Calculated properties

Calculations on CHKN2 in P2_12_12_1 with r2SCAN+rVV10 and r2SCAN yield an elastic constant (C11) of 44.7 GPa, an elastic constant (C12) of 20.9 GPa, an elastic constant (C13) of 23.0 GPa, an elastic constant (C22) of 43.6 GPa, an elastic constant (C23) of 18.5 GPa and an elastic constant (C33) of 42.2 GPa.

With r2SCAN + spin-orbit coupling, we obtain for n-type conduction in WS2 in P-6m2 (remark: The undoped crystal's own electrons and holes change the coefficient by 10 μV/K or more up to 10¹⁸ per cm³ at 900 K, and the second set's often at heavier doping and lower temperature too. Those values hang on the gap, and on giving electrons and holes the same relaxation time. r2SCAN usually makes a gap too narrow. HSE06 gives these bands a gap of 1.59 eV) a Seebeck coefficient at 600 K (doping 1e+18 per cm³) of -686 μV/K, a Seebeck coefficient at 600 K (doping 1e+19 per cm³) of -489 μV/K, a Seebeck coefficient at 600 K (doping 1e+20 per cm³) of -296 μV/K and a Seebeck coefficient at 600 K (doping 1e+21 per cm³) of -133 μV/K.

Calculations on holes in Ba2Ca2Sb2O in I4/mmm with HSE06 + spin-orbit coupling yield a highest power factor over relaxation time (300 K) of 3.9 ×10¹⁰ W/(m K² s), a highest power factor over relaxation time (600 K) of 9.1 ×10¹⁰ W/(m K² s) and a highest power factor over relaxation time (900 K) of 15 ×10¹⁰ W/(m K² s).

Calculations on NaMgBO3 in C2/c with r²SCAN yield a vibrational free energy (50 K) of 89 meV/atom, a vibrational free energy (100 K) of 88 meV/atom, a vibrational free energy (200 K) of 80 meV/atom, a vibrational free energy (298 K) of 67 meV/atom, a vibrational free energy (600 K) of -8 meV/atom and a vibrational free energy (1000 K) of -160 meV/atom.

With r²SCAN, we obtain for Hf4CoP in P4/mcc a vibrational free energy (50 K) of 27 meV/atom, a vibrational free energy (100 K) of 22 meV/atom, a vibrational free energy (200 K) of 0.0 meV/atom, a vibrational free energy (298 K) of -33 meV/atom, a vibrational free energy (600 K) of -178 meV/atom and a vibrational free energy (1000 K) of -430 meV/atom.

Calculations on MnNbO4 in C2/m with r2SCAN+U yield a mean on site force constant (Mn) of 294 N/m, a mean on site force constant (Nb) of 569 N/m and a mean on site force constant (O) of 225 N/m.

Calculations on Sr3Si2P4 in C2/c with r2SCAN and r2SCAN+rVV10 yield a highest polar longitudinal frequency of 507 cm-1.

With r²SCAN, we obtain for Ca2Nb2O7 in P2_1 a powder d of 3.67 pm/V, a largest d with pump and harmonic polarised alike of 6.89 pm/V and a Miller ratio of 0.088 pm/V.

Calculations on Te3Se4 in C2/m with HSE06 + spin-orbit coupling yield a undoped Seebeck coefficient (third, 300 K) of -4 μV/K, a undoped Seebeck coefficient (third, 600 K) of -10 μV/K and a undoped Seebeck coefficient (third, 900 K) of -10 μV/K.

Calculations on the Sc 2p XPS peak of B2 ScAg in Pm-3m (reference: scandium, in space group 194) with r²SCAN yield a binding energy from the Fermi level of 399.09 eV, a binding energy shift of 0.79 eV, an initial state part of the shift of 0.85 eV and a screening part of the shift of -0.06 eV.

With r2SCAN+rVV10, we obtain for MnIn2SeS3 in P1 an isochoric specific heat at 298 K of 0.350 J/(g K).

With r²SCAN, we obtain for Rb2TiSi3O9 in P6_3/m (temperature: 600 K) a lattice thermal conductivity within one 100 nm grain (a) of 1.5 W/(m K), a lattice thermal conductivity within one 100 nm grain (b) of 1.5 W/(m K) and a lattice thermal conductivity within one 100 nm grain (c) of 2.1 W/(m K).

With r²SCAN, we obtain for Cu2ZnSiSe2S2 in Fmm2 a highest phonon frequency of 483 cm-1, a highest longitudinal phonon frequency at gamma of 483 cm-1, a mean phonon frequency of 204 cm-1, a Debye temperature of the mean phonon frequency of 392 K, a widest phonon gap of 75 cm-1 and a zero point energy of 38.0 meV/atom.

With r2SCAN+U and HSE06, we obtain for ZnCrRhO4 in Imma a highest polar longitudinal frequency of 686 cm-1.

With HSE06 + spin-orbit coupling, we obtain for n-type conduction in Cu2B2SeS3 in C2 a highest power factor over relaxation time (with a coefficient of at least 100 microvolt per K, 300 K) of 2.8 ×10¹⁰ W/(m K² s) and a highest power factor over relaxation time (with a coefficient of at least 100 microvolt per K, 600 K) of 20 ×10¹⁰ W/(m K² s).

With r2SCAN + spin-orbit coupling, we obtain for n-type conduction in ZnH4C4O4 in C2/c a Seebeck coefficient at 600 K (doping 1e+18 per cm³) of -798 μV/K, a Seebeck coefficient at 600 K (doping 1e+19 per cm³) of -600 μV/K, a Seebeck coefficient at 600 K (doping 1e+20 per cm³) of -401 μV/K and a Seebeck coefficient at 600 K (doping 1e+21 per cm³) of -205 μV/K.